First-principles data

Cu4 Hf2 Ni3 (C2/m, No. 12), (001) face, 18.1 Å film by HSE06 -> calculated band gap 0.00 eV
Sb1 Sc1 Y1 (P4/nmm, No. 129) by PBEsol -> elastic constant C33 158.3 GPa, elastic constant C44 40.37 GPa, Poisson's ratio (Hill average) 0.255, longitudinal speed of sound in a polycrystal 4.877 km/s, transverse speed of sound in a polycrystal 2.798 km/s, elastic Debye temperature 317.5 K
2H-TaSe2, Sb_Ta defect, 1 in 8 by mBEEF (remark: doubtful: it includes the strain energy of another functional's geometry) -> substitution energy 3.19 eV
Ir1 Pd3 Pt4 (I4/mmm, No. 139), (100) face, 3.9 Å film by LDA (remark: doubtful) -> density of states within about 0.2 eV of the Fermi level 1.747 states/eV per atom
Cl6 Cs1 In1 Zn1 (P312, No. 149), (11-20) face, 6.5 Å film by HSEsol -> ionization energy 8.44 eV
MgYZn4 (P6/mmm), neutral Mg interstitial, 36-atom cell, from the pure elements by r2SCAN -> defect formation energy 1.21 eV
rock-salt NbC (Fm-3m), Bi substituting for Nb, 1 in 16 by PBEsol -> substitution energy 7.30 eV
LaHg2 (P6/mmm), (11-20) surface, 10.0 Å film by PET-OMAD-S (machine-learned potential) -> surface energy 0.83 J/m2
Hf2 Ir1 Pd1, (001) surface slab, about 9 Å thick (on the ordered crystal's own axes) by r2SCAN -> calculated band gap 0.00 eV
WMo3 (P4/mmm), neutral W-on-Mo antisite (next to 4 Mo and 4 W), 32-atom cell by PBEsol -> density of states within about 0.4 eV of the Fermi level 0.626 states/eV per atom
ordered FeGa0.2Al0.8 (P4/mmm, No. 123), (110) face, 8.1 Å film by HISS (remark: doubtful: it includes the strain energy of another functional's geometry) -> surface energy 0.44 J/m2
V8Ni (I4/mmm), (100) surface, 8.7 Å film by HSE06 -> calculated band gap 0.00 eV
As4 Cd2 Si1 Sn1 (I-4, No. 82), (100) face, 6.0 Å film by r2SCAN -> electron affinity 3.77 eV
Al3 Fe2 Pt1 (P4/mmm, No. 123) by PBEsol (remark: without LO-TO splitting) -> top optical phonon 377 cm-1
C1 Ge4 Sn1 (I-4m2, No. 119) by WC -> density of states within about 0.4 eV of the Fermi level 0.212 states/eV per atom
YInN2 (Pmmm) by HSE06 (remark: doubtful: it includes the strain energy of another functional's geometry) -> energy of formation -0.83 eV/atom
Fe (P6/mmm, No. 191), (10-10) face, 4.5 Å film by PBEsol (remark: doubtful) -> shortest distance between two atoms 2.365 Å
Al3 As7 Ga4 (P1, No. 1), Sn_Al defect (site 2 of 2), 1 in 6 by PBEsol (remark: doubtful) -> substitution energy 1.53 eV
KGaH2 (Cmcm), (001) surface, 18.0 Å film by r2SCAN -> electron affinity 2.69 eV
Bi2 O2 Te1 (I4/mmm, No. 139), Cu_Bi defect, 1 in 10 by HSE06 -> density of states within about 0.4 eV of the Fermi level 0.130 states/eV per atom, spin polarisation near the Fermi level -0.83 %, net spin moment of the cell 1.028 μB, largest spin moment on one atom 0.721 μB
ordered Mg0.5Zn0.5Ag (Fm-3m, No. 225), Ca_Mg defect, 1 in 8 by r2SCAN -> substitution energy 0.18 eV
O8 Si1 Ti3 (Cm, No. 8), neutral V_O defect (site 6 of 8), 36-atom cell by vdW-DF-C09 -> net spin moment of the cell 1.994 μB, largest spin moment on one atom 0.398 μB
Cd4 S5 Sn1 (I4/mmm, No. 139) by HSE06 -> calculated band gap 0.00 eV
Mo3 S2 Se4 (Cm, No. 8) by r²SCAN+D3(BJ) -> energy of formation -0.85 eV/atom
Sc3SeS2 (Immm), (100) surface, 3.7 Å film by PBEsol -> density of states within about 0.2 eV of the Fermi level 0.719 states/eV per atom
Al1 Ga1 In1 Sb3 (P2, No. 3), Ti_In defect, 1 in 4 by PBEsol -> substitution energy 0.98 eV
Hf1 Mg1 Zn1 (P4/nmm, No. 129) by MACE-MPA-0 (machine-learned potential) (remark: doubtful: it relaxed to a cell whose proportions differ from the given one's by over 8%) -> elastic constant C44 51.87 GPa, Poisson's ratio (Hill average) 0.279, longitudinal speed of sound in a polycrystal 3.906 km/s, transverse speed of sound in a polycrystal 2.164 km/s, elastic Debye temperature 266.8 K
Cr1 Pt7 (Fm-3m, No. 225) by r²SCAN-L -> density of states within about 0.4 eV of the Fermi level 1.304 states/eV per atom, spin polarisation near the Fermi level 23.90 %, largest spin moment on one atom 3.263 μB
Au2 Cu1 Sn1 (R3m, No. 160) by HISS -> bulk modulus 92 GPa
C1 Hf2 N2 V1 (P3m1, No. 156), (11-20) face, 9.4 Å film by r2SCAN -> surface energy 2.91 J/m2
Al1 Ga3 In3 Sb7 (Cm, No. 8), Sn_In defect (site 2 of 3), 1 in 9 by PET-MAD-S 1.6+D3(BJ) (machine-learned potential) -> substitution energy 0.52 eV
TaMoS2Se2, N substituting for S (next to 2 Mo and 1 Ta) in a sheet, 1 in 12 by PET-OMAD-S (machine-learned potential) -> substitution energy 1.47 eV